RPBE//r2SCAN+rVV10 run on low-cristobalite SiO2(101) with 4.9 single silanol groups per square nanometre, reaction O-Fe(C5H5)* + N2H4 → O-Fe(NHNH2)* + CpH (co-reactant's ligand exchange; following O-H* + FeCp2 → O-Fe(C5H5)* + CpH; the grafted Fe is bonded to one O and one OH of the surface), 1.63 nm² cell (remark: not checked against measurements) finished: E_ads of the unreacted molecule (negative = bound) = -0.66 eV, ΔE_rxn from the separated reactants to the separated products = 0.51 eV, reaction energy from separated reactants to separated products, best site found = 0.49 eV, energy of reaction from isolated reactants to adsorbed products, before any product desorbs = -0.06 eV, energy needed to release the adsorbed product into the gas phase = 0.56 eV